Calculated properties

formula; space group; method; remark; result
rhombohedral Ho2GeBr2; R-3m; HSE06; with a gap too narrow to bar tunnelling; "drain-induced barrier lowering of the n-type transistor 96 mV/V; subthreshold swing of the n-type transistor 76 mV per decade"
NaHg2O2I; P6222; HSE06; -; "drain-induced barrier lowering of the n-type transistor 51 mV/V; mobility of electrons along the channel 34.3 cm²/(V s); rate at which polar phonons scatter the channel's electrons 150.6 per ps; subthreshold swing of the n-type transistor 70 mV per decade"